DFT results

With PBE0, we obtain for Sr on Hf's site in monoclinic HfO2 [P21/c] (remark: the host may rearrange around Sr_Hf(0)) a metastable transition level above valence band (0/-1) of 1.72 eV.
With DFT (r2SCAN), we obtain for a substitutional Ta impurity at the Hf site next to a substitutional Sc impurity at the Hf site in HZO (HfZrO4) [Pc, No. 7] (ordered alloy) (remark: some electrons of Sc_Hf–Ta_Hf(-4) may be the host's own) a metastable transition level above valence band (-3/-4) of 4.33 eV.
With DFT (r2SCAN), we obtain for an O interstitial next to a substitutional Nb impurity at the Zr site in monoclinic zirconium dioxide a metastable transition level above valence band (0/-1) of 1.09 eV.